Calculated properties

wurtzite AlN [P6<sub>3</sub>mc, #186], hydrogen–zirconium complex (H<sub>i</sub>–Zr<sub>Al</sub>), charge -1, spin 1/2, about Cs symmetry, nucleus: H with 2 Al at 1.77 to 1.78 Å and 1 Zr at 1.85 Å, part of the defect, 1.85 Å from the atom with the most spin; HSE06 hybrid DFT; ¹H principal hyperfine coupling constant (smallest in magnitude): -7.98 MHz; ¹H hyperfine parameter A<sub>2</sub> (principal values ordered by magnitude): -18.8 MHz; largest-magnitude eigenvalue of A(¹H): -30.5 MHz
rutile SnO<sub>2</sub>, hydrogen–zinc complex (H<sub>i</sub>–Zn<sub>Sn</sub>), charge 0, spin 1/2, about C1 symmetry, nucleus: H with 1 O at 0.98 Å, part of the defect, 2.97 Å from the atom with the most spin; HSE06 hybrid DFT; ¹H principal hyperfine coupling constant (smallest in magnitude): -2.39 MHz; ¹H hyperfine parameter A<sub>2</sub> (principal values ordered by magnitude): -2.72 MHz; largest-magnitude eigenvalue of A(¹H): 5.21 MHz